First-principles data

| Compound | Method | Remark | Energy relative to bulk wurtzite (P63mc) [meV per cation] |
|---|---|---|---|
| bulk body-centred tetragonal (P42/mnm) GaN | LDA on r2SCAN+rVV10 geometries | not checked against measurements | 124.9 |